Bi2TeO6 (Cmce) by r2SCAN => calculated electronic band gap 2.0 eV
PdZrF6 (R-3) by PBE => V/N 18 Å3/atom
Cs2PdI5 (P4/mmm) by r2SCAN+rVV10 => ΔEf -1.0 eV per atom
Li3CeAs2 (P-3m1) by r2SCAN => volumetric mass density 4.56 g/cm^3, energy relative to competing phases -20 meV/atom, E_coh per atom 3.56 eV per atom
vanadium phosphorus triselenide (C2/m) by r2SCAN => volumetric mass density 4.47 g/cm^3, energy relative to competing phases -54 meV/atom, E_coh per atom 3.74 eV per atom
Ce3PuO8 (Cmmm) by r2SCAN => V/N 13 Å3/atom
Fe4Ni5Ge3 (P4/mmm) by r2SCAN => G 66 GPa, Young's modulus 177 GPa
SrBC2I (P2_1) by r2SCAN => calculated lowest direct bandgap 0.74 eV
TiTcS2Br2 (Imm2) by r2SCAN => volumetric mass density 4.85 g/cm^3, energy relative to competing phases 37 meV/atom, E_coh per atom 4.41 eV per atom
TaSCl3 (P2/c) by r2SCAN+rVV10 => calculated electronic band gap 1.3 eV
Sc3AsS3 (Pc) by HSE06 => calculated lowest direct bandgap 0.84 eV
KLaVO4 (P4/nmm) by r2SCAN+U => total magnetic moment per atom 0.0 μ_B/atom
Li5TlS4 (P-3m1) by r2SCAN => ΔEf -1.2 eV per atom
Ho4OsCu3 (Im-3m) by r2SCAN => volumetric mass density 10.92 g/cm^3, energy relative to competing phases 27 meV/atom, Fermi-level density of states 0.70 per eV per atom
Mn7Ni2Bi8 (P-3m1) by r2SCAN+rVV10 => volumetric mass density 9.53 g/cm^3, energy relative to competing phases 74 meV/atom, E_coh per atom 3.23 eV per atom, Fermi-level density of states 0.55 per eV per atom
La2TeI4 (C2/m) by r2SCAN+rVV10 => energy relative to competing phases 27 meV/atom
thorium digermanide (Cmmm) by r2SCAN => volumetric mass density 8.88 g/cm^3, energy relative to competing phases -50 meV/atom, E_coh per atom 5.24 eV per atom, Fermi-level density of states 0.32 per eV per atom; vs measured: ThGe2 (ZrSi2 type, Cmcm): density = 8.64 g/cm³ (pycnometry)
CaBe2O3 (Cmc2_1) by HSE06 => calculated electronic band gap 6.5 eV
MgCuP (Pnma) by r2SCAN+rVV10 => V/N 15 Å3/atom
CoCrO(PO4) (C2/c) by r2SCAN+U => energy relative to competing phases 6 meV/atom
CaPb2WO6 (R3) by r2SCAN => volumetric mass density 8.45 g/cm^3, energy relative to competing phases 48 meV/atom, E_coh per atom 5.45 eV per atom
Li4FeNiSi6 (P-3m1), treated as non-magnetic by r2SCAN => V/N 13 Å3/atom
KH4BO4 (I-4) by r2SCAN+rVV10 => volumetric mass density 1.97 g/cm^3, energy relative to competing phases 46 meV/atom, E_coh per atom 4.42 eV per atom
Ni5Al6Si4 (I4/mmm) by r2SCAN => ΔEf -0.5 eV per atom